Calculated properties

Sc3BiTe2 [C2/m, #12] by r2SCAN+rVV10 => crystal elongation from the Wulff construction 1, degree of flatness of the equilibrium particle shape 1, area fraction of the dominant facet family in the Wulff shape 67 %, area-weighted mean surface energy from the Wulff construction 0.59 J/m^2, nanoparticle formation energy (size 5 nm) -1.016 eV/atom, sphericity (Wulff construction) 0.81